crystal	functional	remark	Ru-F distance in the transition state (breaking bond) [Å]	Zn-F distance in the transition state (forming bond) [Å]	magnitude of the transition state's imaginary frequency (rigid slab) [cm-1]	net Bader charge on the adsorbate in the transition state [e]	zero-point correction to the forward barrier [eV]
Zn(C2H5)* + RuF5* → Zn(C2H5)F* + RuF4* on Ru(0001)	rev-vdW-DF2	further bonds break past the saddle	2.52	2.10	112	-1.21	-0.06